DFT results

Within DFT (PBE), a free-standing 2D crystal of Ga$_{2}$PBr (remark: doubtful) is found to have a work function Φ of 5.51 eV.
A free-standing 2D crystal of VSe$_{2}$ (in-plane strain: +1%, biaxial) was studied in DFT (PBEsol) (remark: not the ground state), where its work function Φ equals 5.06 eV.
Within PBE+SOC, a free-standing 2D crystal of MoReS$_{2}$Se$_{2}$ (remark: doubtful) is found to have a work function Φ of 4.71 eV.
Within revPBE, a sheet of HfTiSe4 (+4% uniaxial strain along a shortest lattice vector) is found to have a work function Φ of 5.20 eV.
A free-standing 2D crystal of ZrSnSSe$_{3}$ (+3.6% uniaxial strain along the shortest lattice vector, other dimensions fixed) was studied in DFT (PBE) (remark: doubtful), where its work function Φ equals 6.13 eV.
Within r2SCAN meta-GGA, a free-standing 2D crystal of HfTiSe$_{2}$Te$_{2}$ (remark: doubtful) is found to have a work function Φ of 5.04 eV.
Within DFT (PBE), a free-standing 2D crystal of TaSe$_{2}$ is found to have a work function Φ of 4.65 eV.
Within DFT-LDA, a free-standing 2D crystal of Nb$_{3}$WS$_{4}$Se$_{4}$ (+1% in-plane uniaxial strain perpendicular to the shortest lattice vector) (remark: doubtful) is found to have a work function Φ of 5.80 eV.
Within DFT-LDA, a free-standing 2D crystal of Hf$_{2}$ZrSnSe$_{8}$ (in-plane strain: -0.5%, biaxial) is found to have a work function Φ of 5.78 eV.
Within DFT (PBEsol), a free-standing 2D crystal of TaMoSe$_{4}$ (+2% in-plane uniaxial strain perpendicular to the shortest lattice vector) is found to have a work function Φ of 5.50 eV.
Within DFT (PBE), a free-standing 2D crystal of Zr$_{2}$TeS$_{2}$Se (remark: doubtful) is found to have a work function Φ of 5.14 eV.
Within optB88-vdW, a free-standing 2D crystal of AlGaCdS$_{4}$ (remark: doubtful) is found to have a work function Φ of 6.63 eV.
A free-standing 2D crystal of CuBrCl was studied in DFT (PBEsol), where its work function Φ equals 6.13 eV.
Within r2SCAN+SOC, a free-standing 2D crystal of NbSnS$_{4}$ is found to have a work function Φ of 6.14 eV.
Within DFT (PBEsol), a free-standing 2D crystal of GeVS$_{2}$Se$_{2}$ is found to have a work function Φ of 5.51 eV.
A free-standing 2D crystal of Ti$_{2}$Si$_{2}$S$_{4}$TeSe$_{3}$ was studied in DFT (PBE) (remark: doubtful), where its work function Φ equals 5.28 eV.
Within DFT-LDA, a free-standing 2D crystal of FeBr$_{2}$ is found to have a work function Φ of 5.07 eV.
Within DFT (PBEsol), a free-standing 2D crystal of HfTaTe$_{4}$ is found to have a work function Φ of 4.52 eV.
Within rSCAN, a sheet of TiZrPTe2 (+1.2% uniaxial strain in its plane, at right angles to a shortest lattice vector) is found to have a work function Φ of 5.17 eV.
Within DFT (PBE), a free-standing 2D crystal of YZrCl$_{2}$ (in-plane strain: +2.4%, biaxial) (remark: doubtful) is found to have a work function Φ of 4.82 eV.
Within r2SCAN meta-GGA, a free-standing 2D crystal of Ta$_{2}$PdS$_{6}$ (in-plane strain: +1.6%, biaxial) is found to have a work function Φ of 5.57 eV.
Within DFT-LDA, a sheet of HfSTe (+1% biaxial strain in its plane) is found to have a work function Φ of 4.92 eV.
Within r2SCAN+rVV10, a free-standing 2D crystal of ReWTe$_{4}$ is found to have a work function Φ of 4.35 eV.
A sheet of Ge was studied in PBE+D3(BJ), where its work function Φ equals 4.69 eV.